DFT results

* CoHfB2O6 (space group R-3): HSE06 hybrid DFT calculated least direct gap 5.01 eV, density 5.97 g/cm³, energy above competing phases 38 meV/atom
* Au2Zn3O6 (space group Cccm): HSE06 hybrid DFT calculated least direct gap 2.65 eV, calculated band gap with spin-orbit coupling 2.64 eV
* InMgLiTeO6 (space group R3): HSE06 hybrid DFT calculated least direct gap 3.96 eV
* Bi2MgO6 (space group P42/mnm): HSE06 hybrid DFT calculated least direct gap 1.04 eV [measured: optical gap 1.61 eV (diffuse reflectance)]
* HgNa2F4 (space group Fd-3m): r2SCAN+rVV10 calculated least direct gap 3.02 eV
* GaCsTeS (space group C2/m): HSE06 hybrid DFT calculated least direct gap 2.98 eV, calculated band gap with spin-orbit coupling 2.58 eV
* WGaO4F (space group C2/c): HSE06 hybrid DFT calculated least direct gap 5.65 eV, calculated band gap with spin-orbit coupling 5.39 eV
* MoSi2N4 (space group R3m): HSE06 hybrid DFT calculated least direct gap 2.61 eV, calculated band gap with spin-orbit coupling 2.26 eV [measured: MoSi2N4 (P-6m2): band gap 1.94 eV (film, 2D layer grown by CVD)]
* KBa3(CN2)(N3)F4 (space group Cmme): HSE06 hybrid DFT calculated least direct gap 4.31 eV
* GaLaSrO4 (space group Cmcm): HSE06 hybrid DFT calculated least direct gap 4.88 eV, calculated band gap with spin-orbit coupling 4.83 eV
* CdCu2SiO4 (space group I-42m): HSE06 hybrid DFT calculated least direct gap 0.54 eV
* Lu2Ge2Se5 (space group P-3m1): HSE06 hybrid DFT calculated least direct gap 1.17 eV, calculated band gap with spin-orbit coupling 1.13 eV
* Nb2NiBa3O9 (space group P-3m1): HSE06 hybrid DFT calculated least direct gap 4.47 eV
* Pb3TaF11 (space group Cmcm): HSE06 hybrid DFT calculated least direct gap 6.44 eV
* Si6Se (space group Pmma): HSE06 hybrid DFT calculated least direct gap 0.17 eV, calculated band gap with spin-orbit coupling 0.17 eV
* ordered SnTe0.5Se0.5 (space group Pmc21): r2SCAN meta-GGA calculated least direct gap 1.05 eV